At the DFT (PBEsol) level, Ge1 Sb3 Zn4 (Pm-3m) shows a formation energy from the elements of 0.16 eV/atom.